When tetragonal Cs2SnCl4I2 in I4/mmm, No. 139 is calculated with PBEsol, the hole mass (harmonic mean over directions) is 1.049 m_e, the shear modulus (Hill average) is 5.31 GPa, the Young's modulus (Hill average) is 13.75 GPa, the elastic constant C11 is 20.53 GPa and the elastic constant C12 is 7.29 GPa.

We ran SevenNet-0 (machine-learned potential) on orthorhombic YNiCu in Pmma, No. 51 (under biaxial strain of -1% in the (100) plane) (remark: doubtful: it relaxed to a cell whose proportions differ from the given one's by over 8%) and found that its energy relative to the unstrained cell is 0.582 meV/atom and its mean in-plane stress, positive in tension is -0.563 GPa.

When rhombohedral Sc3Y2Ga2N7 in R3m, No. 160 is calculated with EV93, the mean electron mass is 0.39 m_e.

We ran PBEsol+DMFT on orthorhombic VFeCoRh in Pmmm, No. 47 and found that its largest lasting moment of a d shell in the paramagnet is 0.931 μB, its largest instantaneous moment of a d shell is 2.010 μB and its mass enhancement of the quasiparticles is 1.934.

When Pd3NiGe4 in Pm is calculated with LDA (remark: doubtful: it includes the strain energy of another functional's geometry), the energy of formation is -0.41 eV/atom.

We ran OFR2 on TiAgAl3 in P3m1 and found that its volume is 17.8 Å³/atom.

When Cu2MoO4 in C2/c is calculated with PBEsol, the energy of formation is -1.29 eV/atom.

We ran PBEsol on Cs3TaSe3Te in Cmc21 and found that its volume is 41.0 Å³/atom.